DFT results

Compound, Space group, Case, Functional, Remark, Substitution energy [eV]
monoclinic ScInSi₂O₇, C2, "lead-for-indium substitution (Pb_{In}), 1 in 4", r²SCAN, doubtful: it includes the strain energy of another functional's geometry, 2.58
monoclinic In₃NP₂, Pm, "germanium-for-nitrogen substitution (Ge_{N}) (site 2 of 2), 1 in 4", r²SCAN, -, 0.77
Cd3SSe2, Cm, "Cl substituting for S (site 1 of 2), 1 in 6", r²SCAN, -, 0.69
In3GaAs4, R3m, "Al substituting for Ga, 1 in 4", AM05, doubtful: it includes the strain energy of another functional's geometry, -0.17
trigonal WSSe, P3̄m1, "chlorine-for-sulfur substitution (Cl_{S}), 1 in 8", MS2, doubtful: it includes the strain energy of another functional's geometry, 1.65
monoclinic Zn₂SeTe, P2, "bromine-for-selenium substitution (Br_{Se}) (site 1 of 2), 1 in 6", PBEsol+D3, doubtful: it includes the strain energy of another functional's geometry, 0.77
monoclinic Be₂Al₃GaO₈, Pm, "cadmium-for-aluminum substitution (Cd_{Al}) (site 2 of 3), 1 in 9", optB88-vdW, doubtful: it includes the strain energy of another functional's geometry, 7.70
orthorhombic Ta₂NbGe₆, C222, "tungsten-for-tantalum substitution (W_{Ta}), 1 in 8", SevenNet-l3i5 (machine-learned potential), -, 1.15
tetragonal GeSi₇, P4̄m2, "boron-for-silicon substitution (B_{Si}) (site 4 of 4), under -3% of biaxial strain in the (001) plane, 1 in 28", PBE, -, 0.42
hexagonal CuBi, P6₃/mmc, "silicon-for-bismuth substitution (Si_{Bi}), 1 in 16", PBE, doubtful: it includes the strain energy of another functional's geometry, 0.48
Mo4S3Se2Te3, Cm, "Sb substituting for Te (site 3 of 3), 1 in 6", r2SCAN+rVV10, doubtful: it includes the strain energy of another functional's geometry, 1.17
rhombohedral Li₂TaNbO₆, R3, "molybdenum-for-tantalum substitution (Mo_{Ta}), 1 in 4", rSCAN, doubtful: it includes the strain energy of another functional's geometry, 4.19